First-principles data

r2SCAN gives an O atom (bonded to 1 In, 1 Ga and 2 Zn; 3.11 Å from the defect) at interstitial H (charge +1; as a hydroxyl; nearest metals Ga at 2.4 Å, Zn at 2.5 Å, In at 2.7 Å, Ga at 2.8 Å and In at 3.1 Å) in glassy InGaZnO4 (remark: such values missed their lab check; a learned potential made the glass) a NQCC C_Q for ¹⁷O of 3.69 MHz and a quadrupole asymmetry parameter η of 0.80.